We ran RPBE-D3//r2SCAN+rVV10 on C2H4 on am-SiO2 with a surface OH concentration of 4.1×10¹⁴ cm⁻² (coverage 0.69 per nm², reacted: 1 of its C on 1 Si, 1 of its C on 1 O, inserted into a surface bond, and in the surface 1 Si-O bond opened) (remark: the same calculation in r2SCAN+rVV10 missed its lab check; one small patch, and a learned potential made the glass; the surface is metastable, as it has a lower form; other products may be lower) and found that its reactive adsorption energy from the gas (negative if exothermic) is -0.50 eV.

When RuO4 adsorbed on W(110), with half a layer of O in threefold hollows (2×1) (coverage 0.88 per nm², reacted: split into RuO2 (on W) and 2 × O (on W), 2 Ru-O bonds opened) is calculated with rev-vdW-DF2 (remark: not checked against measurements; other products may be lower), the reactive adsorption energy from the gas (negative if exothermic) is -8.94 eV.

When HF adsorbed on bare bixbyite Y2O3(111) (coverage 0.52 per nm², reacted: split into F (on Y) and H (on O), 1 F-H bond opened) is calculated with r2SCAN+rVV10 (remark: not checked against measurements), the reactive adsorption energy from the gas (negative if exothermic) is -3.07 eV.

We ran ωB97M-V//r2SCAN+rVV10 on atomic H adsorbed on GaN(0001), with H on three in four of the top Ga atoms (coverage 0.95 per nm², reacted: H2 (with H from the surface, unbound)) (remark: not checked against measurements; the slab has an unscreened polarization field; other products may be lower) and found that its reactive adsorption energy from the gas (negative if exothermic) is -1.23 eV.

We ran r2SCAN+rVV10 on COS on a Si(100)-(2×1) slab whose dimer atoms each carry one H (coverage 0.85 per nm², reacted: its S on 1 Si, its C on 1 Si, inserted into a surface bond, and in the surface 1 Si-Si bond opened) (remark: not checked against measurements; other products may be lower) and found that its reactive adsorption energy from the gas (negative if exothermic) is -0.33 eV.

When SiCl4 on pristine rutile-type SnO2(110) (coverage 0.78 per nm², reacted: split into SiCl3 (on O and Sn) and Cl (on Sn), 1 Si-Cl bond opened) is calculated with RPBE-D3//r2SCAN+rVV10 (remark: not checked against measurements; depends on the slab's thickness; other products may be lower), the reactive adsorption energy from the gas (negative if exothermic) is -2.19 eV.

We ran r2SCAN+rVV10 on adsorbed SF6 on the Si0.5Ge0.5(100)-2×1 surface with singly H-terminated dimers (one H per dimer atom) (coverage 0.82 per nm², reacted: split into SF4 (unbound) and 2 × F (on Si), 2 S-F bonds opened) (remark: not checked against measurements; one random arrangement of the alloy; other products may be lower) and found that its reactive adsorption energy from the gas (negative if exothermic) is -3.61 eV.

When SiMe3(NMe2) adsorbed on bare α-MoO3(010) (coverage 0.77 per nm², reacted: split into SiC4H12N (on O) and CH3O (with O from the surface, unbound), 1 Si-C bond opened) is calculated with r2SCAN+rVV10 (remark: not checked against measurements; other products may be lower), the reactive adsorption energy from the gas (negative if exothermic) is -1.07 eV.